DFT results

1. amorphous indium gallium zinc oxide with an atomic ratio of In:Ga:Zn = 1:2:1, O atom (bonded to 1 In and 2 Ga at 1.85 to 2.11 Å), defect-free, melt-quenched sample 2: LAK on r2SCAN geometries (remark: such values missed their lab check; a learned potential made the glass) electric quadrupole coupling constant C_Q of the O-17 nucleus 5.59 MHz
2. CF$_{3}$C(O)O* dissociation into CF$_{3}$* and CO$_{2}$* on Ir(211): r2SCAN+rVV10//rev-vdW-DF2 (remark: not checked against measurements) energy change of the surface reaction, each species adsorbed on its own -0.04 eV
3. non-crystalline SiOCN with 11 atom % H (represented by Si$_{40}$O$_{40}$N$_{18}$C$_{10}$H$_{14}$), reaction Si-C + NH3 → Si-NH2 + H-C of one molecule with one Si-C bond, a single typical 1.84 Å bond between the attacked Si (bound to 1 O, 3 C) and the leaving C (bound to 2 H, 2 Si, angles to the bond 105°, 109°, 114°): rev-vdW-DF2 on r2SCAN+rVV10 geometries (remark: the same calculation in r2SCAN+rVV10 missed its lab check on reaction energies; the glass is a bond-switching model) reaction energy relative to the gas-phase molecule and the pristine glass (negative = exothermic) 0.48 eV
4. a CuInP2S6-type monolayer of CuInP2S6 at the transition state of uniform reversal with its dipole opposite to the polar form's, the polar form is taken with its dipole pointing up, in an applied vertical field D/ε0, positive upward, atoms held fixed: PBEsol (remark: not checked against measurements) energy relative to its polar form at -2 V/nm 200.94 meV per 10-atom cell, energy relative to its polar form at -1 V/nm 209.13 meV per 10-atom cell, energy relative to its polar form at -0.4 V/nm 214.11 meV per 10-atom cell, energy relative to its polar form at 0 V/nm 217.44 meV per 10-atom cell, energy relative to its polar form at 0.4 V/nm 220.80 meV per 10-atom cell, energy relative to its polar form at 1 V/nm 225.87 meV per 10-atom cell